[HSE06] wurtzite AlN (P63mc), Li on Al's site next to S on N's site, charge 0, spin 1/2, about Cs symmetry, nucleus: Al with 4 N at 1.89 to 1.90 Å, 2.82 Å from the atom with the most spin (remark: the isotropic part lacks core polarization): ²⁷Al principal hyperfine constant Aii (smallest in magnitude) = 6.00 MHz, ²⁷Al principal hyperfine constant Aii (middle in magnitude) = 6.00 MHz, largest-magnitude principal value of the ²⁷Al hyperfine tensor = 7.17 MHz
[HSE06] sapphire (Al₂O₃), Nb_Al, charge -1, spin 3/2, about C3 symmetry, nucleus: Al with 6 O at 1.87 to 1.98 Å, 2.68 Å from the atom with the most spin (remark: the isotropic part lacks core polarization): ²⁷Al principal hyperfine constant Aii (smallest in magnitude) = -1.42 MHz, ²⁷Al principal hyperfine constant Aii (middle in magnitude) = -4.51 MHz, largest-magnitude principal value of the ²⁷Al hyperfine tensor = -4.51 MHz